Simulation summary

Q: What does r2SCAN molecular dynamics give for the recoil ejection of OH from the surface of fluorinated monoclinic HfO2(001), with 7.6 bridging F per nm², then modified (added HF: 0.9 per nm²) (single trajectory, recoil energy 7.634 eV, whole OH group kicked along the outward surface normal, 2 O–Hf bonds to the surface, group's O atom 0.96 Å below the topmost atom, 1.06 nm² cell, 0 K)?
A: The max. OH restoring force is 4.73 eV/Å, the Δz of OH at F$_{max}$ is 0.71 angstrom, the polar ejection angle θ of OH at the moment of escape is 17 deg, the E$_{∥}$ of OH as it clears the surface is 0.06 eV, the KE_rot + KE_vib of OH as it clears the surface is 0.11 eV and the lattice kinetic energy as the departing OH clears the slab is 0.34 eV.